Computed values

cubic Au3Cu (111) surface (Pm-3m), 9.2 Å thick film
functional: PBEsol
DOS within ~0.2 eV of EF: 0.233 states/eV per atom

WC-type niobium mononitride (11-20) surface, 5.9 Å thick film
functional: PBE
DOS within ~0.2 eV of EF: 0.627 states/eV per atom

tetragonal ferrous sulfide (P4/nmm), freestanding sheet, thickness 1 layer
functional: rev-vdW-DF2
DOS within ~0.2 eV of EF: 0.512 states/eV per atom

hexagonal TaNb2P3 (11-20) surface (P-6m2), 6.7 Å thick film
functional: PBE
DOS within ~0.2 eV of EF: 0.644 states/eV per atom